First-principles data

Formula	Space group	Theory	Result
PtAg₃	#221	PBEsol+SOC	average Fermi velocity 7.168 10⁵ m/s
TaNbW₂C₃	#160	r²SCAN	volume per atom 11.8 Å³/atom